Simulation summary

NZr (space group P6$_3$/mmc, #194), -1.5% (0001) biaxial strain by PBEsol → density of electronic states g(E) within roughly 0.2 eV on either side of the Fermi level 0.276 states/eV per atom, energy difference ΔE with respect to the unstrained lattice 10.08 meV per atom, mean in-plane stress σ$_∥$ (positive = tensile) -9.003 GPa
NbP$_3$Ta$_2$ (space group P$\bar{6}$2m, #189) by rSCAN → density of electronic states g(E) within roughly 0.2 eV on either side of the Fermi level 0.337 states/eV per atom
Ni$_2$Pd (space group Immm, #71) by LAK → density of electronic states g(E) within roughly 0.2 eV on either side of the Fermi level 1.165 states/eV per atom, average v$_F$ 2.930 10⁵ m/s, spin polarisation near the Fermi level -79.35 %, largest atomic spin magnetic moment 0.958 Bohr magnetons
AgCdHg$_2$Y$_4$ (space group R$\bar{3}$m, #166), in the Y$_4$AgHg$_2$In lattice by PBEsol → density of electronic states g(E) within roughly 0.2 eV on either side of the Fermi level 0.922 states/eV per atom
CdZrO3 (space group Pm-3m) by PBEsol (remark: doubtful) → density of electronic states g(E) within roughly 0.2 eV on either side of the Fermi level 0.078 states/eV per atom
GeSiVZr (space group Pmm2, #25), +2.4% (001) biaxial strain by PBEsol → density of electronic states g(E) within roughly 0.2 eV on either side of the Fermi level 0.848 states/eV per atom, energy difference ΔE with respect to the unstrained lattice 12.36 meV per atom, mean in-plane stress σ$_∥$ (positive = tensile) 5.162 GPa
NbRu$_2$Ti (space group Fm$\bar{3}$m, #225) by PBE (remark: doubtful) → density of electronic states g(E) within roughly 0.2 eV on either side of the Fermi level 0.895 states/eV per atom
As$_2$GaIn (space group P4/mmm, #123), in the InGaSb$_2$ lattice by PW91 → density of electronic states g(E) within roughly 0.2 eV on either side of the Fermi level 0.429 states/eV per atom, average v$_F$ 8.277 10⁵ m/s
Au4SnSb (space group R3), at 4 GPa by PBE → density of electronic states g(E) within roughly 0.2 eV on either side of the Fermi level 0.366 states/eV per atom
PbAl2SnO6 (space group P4/mmm), on the lattice of PbRu2SnO6 by PBEsol+U → density of electronic states g(E) within roughly 0.2 eV on either side of the Fermi level 0.506 states/eV per atom
Mo$_2$W (space group Fmmm, #69), under uniaxial strain of +2% in the [001] direction, other dimensions fixed by LDA → density of electronic states g(E) within roughly 0.2 eV on either side of the Fermi level 0.555 states/eV per atom, average v$_F$ 7.674 10⁵ m/s
Ag2CuSn (space group P3m1) by SCAN → density of electronic states g(E) within roughly 0.2 eV on either side of the Fermi level 0.339 states/eV per atom
FeNbTe$_4$ (space group P2/m, #10) by r2SCAN → density of electronic states g(E) within roughly 0.2 eV on either side of the Fermi level 0.570 states/eV per atom, spin polarisation near the Fermi level 2.72 %, largest atomic spin magnetic moment 2.485 Bohr magnetons
MoV$_3$W$_4$Zr$_2$ (space group Cmm2, #35), +3% uniaxial strain parallel to [010] by r2SCAN → density of electronic states g(E) within roughly 0.2 eV on either side of the Fermi level 0.882 states/eV per atom, energy difference ΔE with respect to the unstrained lattice 9.260 meV per atom, σ (uniaxial, tension positive) 6.593 GPa
NbSbI (space group R3m) by PBE+D2 → density of electronic states g(E) within roughly 0.2 eV on either side of the Fermi level 0.986 states/eV per atom, average v$_F$ 2.646 10⁵ m/s
Al$_5$CuIrNi$_3$ (space group P4mm, #99) by r2SCAN → density of electronic states g(E) within roughly 0.2 eV on either side of the Fermi level 0.300 states/eV per atom